We ran r2SCAN+U on LiFeGa2Mo2O8 in Cm and found that its net magnetization is 0.00 μB/atom.